Computed values

monoclinic Sc2CrC2(001) slab (space group C2/m), 22.0 Å thin film; r2SCAN meta-GGA; work function 3.24 eV
monoclinic Ca2AuGe2(010) slab (space group C2/m), 6.6 Å thin film; r2SCAN+SOC; work function 3.66 eV